DFT results

beta-Ga2O3 (space group C2/m), N on O's site, on the O site with 3 Ga neighbours at a mean 1.87 Å, net spin 0 μB at charge +1 and 1 μB at charge 0 / DD-r2SCAN (remark: a lower electronic state was found; from an extrapolated curve; such values missed their lab check) / relaxation energy in charge state 0, from the equilibrium geometry of charge state +1 4.44 eV / Huang–Rhys factor in charge state 0, starting from the geometry of charge state +1 120